First-principles data

Mo(110)-(2×1)-O (θ = 1/2, 3-fold hollow sites), Hf atom (bonded to 12 C) of intact adsorbed HfCp2Me2, surface concentration Γ = 0.89 nm⁻² | PBEsol ΔSCF on r²SCAN+rVV10 geometries (remark: not checked against measurements; at best metastable, as a reacted form is lower; less sure for a transition metal in a compound) | core-level Hf 4f7/2 binding-energy shift (relative to Hf bonded to 12 C in gaseous HfCp2Me2, after adding the adsorbate-free surface's work function) 0.00 eV
polar orthorhombic (Pca21) ZrO2 with Ge on 6.25% of the cation sites, with the dopants filling adjacent cation planes in turn, normal to the polar phase's c axis, stress-free, Zr30Ge2O64 cell | r²SCAN+rVV10 | one third of the trace of the static dielectric tensor at fixed strain 29.0 | static k value along the long a-axis at fixed strain 21.9 | κ along b (static, fixed strain) 29.5 | polar-axis (c) static dielectric constant, strain-clamped 35.6
the gas-phase dissociation TaF2Cl3 → TaF2Cl2 + Cl | ωB97M-V//ωB97X-D3(BJ) (remark: not checked against measurements) | bond dissociation energy D_0 3.94 eV
non-crystalline InGaZnO4 formed by cooling at 3 kelvin per picosecond, Zn atom (neighbours O at 1.92, 1.93 and 2.12 Å; H at 1.63 Å; nearest metal Ga at 3.03 Å; 1.63 Å from the defect) at interstitial H (charge -1; as H on metal; nearest metals Zn at 1.6 Å, In at 1.8 Å, In at 3.4 Å, In at 3.4 Å and Zn at 3.4 Å) | LAK on r²SCAN geometries (remark: such values missed their lab check; a learned potential made the glass; usually not the lowest form at this charge; includes a lasting rearrangement of the glass) | QCC C_Q for Zn-67 24.3 MHz | electric field gradient asymmetry parameter 0.83